Simulation summary

AK13 gives hexagonal Cd2 S3 Zn1 in No. 186 a theoretical largest gap near EF of 2.878 eV and a theoretical HOMO-LUMO energy gap ΔEHL of 2.878 eV.